[r2SCAN+rVV10] Zr2Al2O7 in non-crystalline form, reaction Zr-O + HF → Zr-F + H-O of one molecule with one Zr-O bond, at one 2.38 Å bond picked as typical, with the attacked Zr bonded to 7 O, and the leaving O to 1 Al and 3 Zr at angles of 87°, 90° and 129° to the bond, in the product (remark: a learned potential made the glass; other bonds change too; the molecule splits at another bond first): q_Bader(attacked Zr) = 2.64 e, partial charge (Bader) on the leaving O = -1.40 e, Bader effective charge of the F atom originating from the molecule = -0.87 e, QTAIM charge of the transferred H atom = 0.64 e
[r2SCAN+rVV10] amorphous ZrSiO4, reaction Zr-O + H2O → Zr-OH + H-O of one molecule with one Zr-O bond, at one 2.23 Å bond picked as typical, with the attacked Zr bonded to 7 O, and the leaving O to 4 Zr at angles of 97°, 109° and 140° to the bond, in the product (remark: a learned potential made the glass; other bonds change too; the attacked bond doesn't fully break): q_Bader(attacked Zr) = 2.72 e, partial charge (Bader) on the leaving O = -1.31 e, Bader effective charge of the O atom originating from the molecule = -1.30 e, QTAIM charge of the transferred H atom = 0.59 e